Computed values

With r²SCAN, we obtain for Fe$_5$AlB$_2$ (I4/mcm, tetragonal) a largest atomic moment of 2.56 μB, a magnetisation of 1.63 T, a size of the spin polarisation at Fermi level of 18 % and a lead of parallel spins over the best other order of 65 meV per magnetic atom. With r²SCAN, we obtain for Ti4Mn2AlC5 (P63/mmc) a largest atomic moment of 2.13 μB, a magnetisation of 0.00 T, a size of the spin polarisation at Fermi level of 0.00 % and a lead of parallel spins over the best other order of -34 meV per magnetic atom. With r2SCAN+rVV10, we obtain for FeCN$_3$H$_6$S$_2$ (P$\bar{1}$, triclinic) a largest atomic moment of 3.27 μB, a magnetisation of 0.00 T and a lead of parallel spins over the best other order of -578 meV per magnetic atom. With r²SCAN, we obtain for PrZn$_3$MnN$_4$ (P$\bar{4}$2m, tetragonal) (remark: 4f moments left out) a largest atomic moment of 3.39 μB, a magnetisation of 0.37 T, a size of the spin polarisation at Fermi level of 100 % and a lead of parallel spins over the best other order of 12 meV per magnetic atom.